C8H8O6Zn (C2/c, monoclinic); r2SCAN+rVV10; computed band-gap energy 3.70 eV
YCo2GeN (Cmcm); r2SCAN; computed band-gap energy 0.00 eV